Calculated properties

Calculations on the second intermediate in the aqueous cleavage of the Si-Si bond of Si(OH)3-SiH3 (a cluster model of silicon) by OH⁻ with N(CH3)4⁺ (3 further explicit waters, etchant at 1 mol/L, its parts already together, associative path; at this point: with the bond broken and a new group on the center) with B3LYP-D4/C-PCM yield a r(Si–Si_leaving) of 4.412 Å. Calculations on the second intermediate in the aqueous cleavage of the Si-Si bond of SiH(OSiH3)2-SiH3 (a cluster model of silicon's native oxide) by F⁻ (3 further explicit waters, etchant at 1 mol/L, associative path; at this point: with the bond broken and a new group on the center) with B3LYP-D4/C-PCM yield a r(Si–Si_leaving) of 3.759 Å, a Si–F bond distance (new bond) of 1.617 Å and an angle between the newly formed bond and the leaving-group bond of 159 °. With B3LYP-D4/C-PCM, we obtain for the second transition state in the aqueous oxidation of the Si-Si bond of Si(SiH3)F2-SiH3 (a cluster model of silicon) by H2O2 with NH3 (3 further explicit waters, etchant at 1 mol/L, its parts already together, multistep oxidation; at this point: Si-O forms, Si-Si breaks and O-O breaks) a r(Si–Si_leaving) of 2.464 Å and an imaginary frequency magnitude of 423 1/cm. Calculations on the intermediate in the aqueous cleavage of the Si-Si bond of Si(OH)3-SiH3 (a cluster model of silicon) by HF (3 further explicit waters, etchant at 1 mol/L, associative path; at this point: adduct) with B3LYP-D4/C-PCM yield a r(Si–Si_leaving) of 2.355 Å, a Si–F bond distance (new bond) of 1.766 Å and an angle between the newly formed bond and the leaving-group bond of 87 °.